DFT results

formula; case; functional; remark; nuclear quadrupole coupling constant C_Q of ¹⁷O [MHz]
underdense amorphous InGaZnO4 of density 5.24 g/cm³; O atom (bonded to 2 Ga and 1 Zn at 1.88 to 2.00 Å), defect-free, quenched sample 3; HSE06 on r2SCAN geometries; "such values missed their lab check; a learned potential made the glass"; 5.44